DFT results

Within r2SCAN meta-GGA, CdSnSb2 [I-42d] is found to have a rigidity modulus of 20.3 GPa and a modulus of elasticity in tension of 52 GPa.
O10 Sn4 Ti1 [P-1] was studied in r2SCAN meta-GGA, where its rigidity modulus equals 102 GPa and its modulus of elasticity in tension equals 264 GPa.
Al6 Nd1 Ni4 [P-6m2] was studied in r2SCAN meta-GGA, where its rigidity modulus equals 66 GPa and its modulus of elasticity in tension equals 169 GPa.
Within r2SCAN+rVV10, Ag2 S3 Te1 [Cc] is found to have a rigidity modulus of 12 GPa and a modulus of elasticity in tension of 32 GPa.
Within r2SCAN+rVV10, gamma-CuBr is found to have a rigidity modulus of 11 GPa and a modulus of elasticity in tension of 30 GPa.
O7 Sc2 Ti2 [C2/m] was studied in r2SCAN meta-GGA, where its rigidity modulus equals 52 GPa and its modulus of elasticity in tension equals 139 GPa.
Within r2SCAN meta-GGA, Mn3 Zn11 [Immm] is found to have a rigidity modulus of 52 GPa and a modulus of elasticity in tension of 131 GPa.
Within r2SCAN meta-GGA, B2 Co3 Sc1 [P6/mmm] is found to have a rigidity modulus of 144 GPa and a modulus of elasticity in tension of 357 GPa.
RbLiMgS2 [I-4m2] was studied in r2SCAN meta-GGA, where its rigidity modulus equals 17 GPa and its modulus of elasticity in tension equals 42 GPa.
Within r2SCAN+rVV10, Ge5 S1 Se4 [R3m] is found to have a rigidity modulus of 27 GPa and a modulus of elasticity in tension of 66 GPa.
K1 S2 Zr1 [R-3m] was studied in r2SCAN+rVV10, where its rigidity modulus equals 40 GPa and its modulus of elasticity in tension equals 100 GPa.
Li2 Se3 Sn1 [Cc] was studied in r2SCAN meta-GGA, where its rigidity modulus equals 13 GPa and its modulus of elasticity in tension equals 33 GPa.